DFT results

Formula & Functional & Remark & ΔE_diss(0 K) [eV] \\
\hline
gas-phase dissociation AsMe⁻ → As⁻ + CH3 & ωB97M-V//ωB97X-D3(BJ) & not checked against measurements & 2.33 \\